formula	symmetry	method	plasma frequency ω$_p$ [eV]	Fermi velocity v$_F$ (rms) [×10⁵ m/s]	ρ$_0$ × λ [×10⁻¹⁶ Ω m²]	ħω_p,min [eV]	ħω_p (max) [eV]	resistivity × MFP along the best axis [×10⁻¹⁶ Ω m²]
La$_2$InSn	Amm2, orthorhombic	r2SCAN meta-GGA	2.50	3.85	33.2	1.76	3.44	18.0